DFT results

Task: estimate the ωB97X-D3(BJ) result for gaseous W(CO)4(N2)⁻ (doublet, anion of: tetracarbonyl(dinitrogen)tungsten).
Answer: largest C-W-N angle 172 degrees